{"compound": "LiSAF (LiSAF)", "method": "SevenNet-0 (machine-learned potential)", "ΔEf [eV/atom]": -3.56}